Computed values

MACE-MPA-0 (machine-learned potential) predicts that ordered Cd₀.₂₅Zn₀.₇₅O [P4/mmm] has a min. optical phonon freq. at Γ (imag. as negative) of 46.76 cm-1.

PBE gives lead metastannate [Amm2] (+1.5% biaxial strain parallel to (010)) a min. optical phonon freq. at Γ (imag. as negative) of -66.32 cm-1.